First-principles data

formula, system, functional, remark, result
Mo(CO)₆* → Mo(CO)₅* + CO* on Mo(110) precovered with 11.4 O atoms/nm², A = 1.75 nm², harmonic transition-state theory on optB88-vdW//rev-vdW-DF2, "the same calculation in rev-vdW-DF2 missed its lab check on clean surfaces' barriers; the layer rearranges into a higher form than its reference, and a lower one may exist; the layer has a lower arrangement that the search missed; may be too fast, as any rise to the separated fragments isn't counted", "200 °C forward rate constant, log10(k/s⁻¹) 6.9; 300 °C forward rate constant, log10(k/s⁻¹) 7.9; 400 °C forward rate constant, log10(k/s⁻¹) 8.6"
"H-transfer step from adsorbed CH₂NC to the Ru(0001) surface, CH₂NC* → CHNC* + H*", -, harmonic transition-state theory on r2SCAN+rVV10//rev-vdW-DF2, the same calculation in rev-vdW-DF2 missed its lab check on barriers, "200 °C forward rate constant, log10(k/s⁻¹) 10.8; 300 °C forward rate constant, log10(k/s⁻¹) 11.1; 400 °C forward rate constant, log10(k/s⁻¹) 11.3; log10 of the reverse reaction rate per site in s⁻¹ at unit coverages and 300 °C 8.0"
"H-transfer step from adsorbed CHC to the Ir(111) surface, CHC* → C2* + H*", -, harmonic transition-state theory on r2SCAN+rVV10//rev-vdW-DF2, the same calculation in rev-vdW-DF2 missed its lab check on barriers, "200 °C forward rate constant, log10(k/s⁻¹) -0.7; 300 °C forward rate constant, log10(k/s⁻¹) 1.8; 400 °C forward rate constant, log10(k/s⁻¹) 3.5; log10 of the reverse reaction rate per site in s⁻¹ at unit coverages and 300 °C 6.3"
surface reaction Al(CH₃)₃Cl_ads → Al(CH₃)₂Cl_ads + CH₃_ads over Rh(211), -, harmonic transition-state theory on RPBE//rev-vdW-DF2, a pose with a barely broken bond is lower, "200 °C forward rate constant, log10(k/s⁻¹) 13.0; 300 °C forward rate constant, log10(k/s⁻¹) 13.1; 400 °C forward rate constant, log10(k/s⁻¹) 13.1"